* NiInGe in F-43m: r2SCAN imaginary part of the interband dielectric function at 0.5 eV 28, imaginary part of the interband dielectric function at 0.75 eV 17, imaginary part of the interband dielectric function at 1 eV 15, imaginary part of the interband dielectric function at 1.25 eV 14, imaginary part of the interband dielectric function at 1.5 eV 13, imaginary part of the interband dielectric function at 2 eV 19
* FrRb2SiF7 in P4/mbm: r2SCAN calculated bandgap 6.13 eV
* BaNiS2 in Cmcm, No. 63: HSE06 calculated Eg (direct) 1.66 eV, calculated band-gap energy (incl. SOC) 1.65 eV, calculated SOC-corrected minimum direct gap 1.65 eV
* β-Na2S2 in P63/mmc: r2SCAN dE_g/dP 25.3 meV/GPa, calculated V(dE_g/dV) -0.71 eV, calculated slope of the minimum direct gap vs. ln(V/V0) -0.71 eV, K 27.8 GPa
* Ba2H3Cl in P-3m1, No. 164: HSE06 calculated Eg (direct) 3.49 eV, calculated band-gap energy (incl. SOC) 3.04 eV
* Cu3Zn(OH)6Cl2 in R-3m, No. 166: HSE06 largest magnitude of the magnetisation integrated over one Cu-centred atomic sphere 0.77 μ_B
* Cs2LiCdSb2 in Ibam, No. 72: r2SCAN+rVV10 calculated band-gap energy (incl. SOC) 0.00 eV
* C20H32MnN6O12 in P-1: r2SCAN+rVV10 shifted to the HSE06 gap photon energy hν at the 1 per micron onset of direct absorption 5.03 eV, calculated energy difference ΔE (absorption onset minus band gap) 1.53 eV, photon energy hν at the 10 per micron onset of direct absorption 5.19 eV, 589 nm absorption coefficient due to k-conserving transitions 0.00 per μm, maximum theoretical PV efficiency for a 0.5-micrometer-thick absorber (direct absorption only) 0.1 %
* Ti2Pt3Al in Cmmm, No. 65: r2SCAN E_f -1.00 eV atom⁻¹
* NiCrTe4 in C2/m, No. 12: r2SCAN+rVV10 orbital-resolved DOS at EF for Ni 3d (eV⁻¹ per Ni atom) 0.26, orbital-resolved DOS at EF for Cr 3d (eV⁻¹ per Cr atom) 0.21, orbital-resolved DOS at EF for Te 5s (eV⁻¹ per Te atom) 0.011, orbital-resolved DOS at EF for Te 5p (eV⁻¹ per Te atom) 0.41
* TaWSe4 in Pm, No. 6: r2SCAN+rVV10 largest magnetic moment from the spin density integrated over an atomic sphere 0.19 μ_B
* Yb2CoH5 in I4mm: r2SCAN nearest-neighbour Co–H distance 1.58 Å, nearest-neighbour Yb–H distance 2.42 Å
* Ti2AuC in P63/mmc, No. 194: r2SCAN (remark: metallic, and in good metals electrons carry most of the heat) electronic thermal conductivity LσT at 300 K (Wiedemann–Franz) 14 W m-1 K-1, bulk modulus divided by modulus of rigidity 2.56, speed of sound (longitudinal) 5.35 km/s, shear wave velocity 2.71 km/s, mean sound velocity vm 3.04 km/s, Debye temperature 377 K, κL,min 1.0 W m-1 K-1
* BiTaO4 in Pnc2, No. 30: r2SCAN per-atom electron population of the occupied O(2p) states 4.9, centre of gravity of the occupied O 2p states with respect to the top of the valence band -2.70 eV
* La4Ir2Pd in C2/m, No. 12: r2SCAN C_abs/V of a small sphere in water (400–700 nm) 16 μm²/μm³, C_abs/V of a small sphere in water (700–1350 nm) 6.8 μm²/μm³
* Rb3CuHg2F9 in C2/m: r2SCAN electron density-of-states effective mass 1.3 m₀, effective DOS Nc (T = 300 K) 3.9e+19 per cm³, energy offset of the next same-spin conduction band 0.23 eV, effective mass of holes 1.7 m₀, mdh* 3.1 m₀, effective density of states in the valence band at 300 K 1.4e+20 per cm³
* V3SIBr6 in Cm, No. 8: r2SCAN+U+rVV10 per-atom electron population of the occupied V(3d) states 3.5, centre of gravity of the occupied V 3d states with respect to the top of the valence band -1.82 eV, per-atom electron population of the occupied S(3p) states 4.6, centre of gravity of the occupied S 3p states with respect to the top of the valence band -2.37 eV, per-atom electron population of the occupied I(5p) states 5.2, centre of gravity of the occupied I 5p states with respect to the top of the valence band -2.37 eV
* RbLu2CuSeS3 in Cmcm, No. 63: r2SCAN + SOC spin-splitting energy ΔE (VB) 0.00 meV, spin-splitting coefficient αVB 0.00 eV Å, spin-splitting energy ΔE (CB) 0.00 meV, conduction band spin splitting parameter αc 0.00 eV Å
* Y2Ir2Al3 in C2/m, No. 12: r2SCAN stiffness coefficient c44 95.6 GPa, stiffness coefficient c55 69.5 GPa, stiffness coefficient c66 41.1 GPa, stiffness coefficient c15 0.8 GPa, stiffness coefficient c25 -3.4 GPa, stiffness coefficient c35 33.1 GPa
* Sc4CP in C2/c, No. 15: r2SCAN intraband plasma frequency 1.70 eV, root mean square (RMS) electron velocity on the Fermi surface 1.94 ×10⁵ m/s, interconnect figure of merit ρλ 35.5 ×10⁻¹⁶ Ω m², minimum plasma energy ħω_p 1.26 eV, maximum plasma frequency 1.93 eV, figure of merit ρλ along the optimal transport axis 27.7 ×10⁻¹⁶ Ω m²
* RbLuCoO3 in Cmcm, No. 63: r2SCAN+U volume 16.5 Å^3/atom
* Ni2PtUO8 in Cmmm, No. 65: r2SCAN+U volume 11.3 Å^3/atom
* SrYSi3 in Cmcm, No. 63: r2SCAN spectral width of the indefinite-permittivity range 0.00 eV, mean imaginary dielectric constant ε₂ due to interband transitions at wavelengths of 800 to 2500 nm 34
* SrCaZr2O6 in Cmmm, No. 65: r2SCAN average Bader charge of Sr 1.62 e, average Bader charge of Ca 1.64 e, average Bader charge of Zr 2.65 e, average Bader charge of O -1.43 e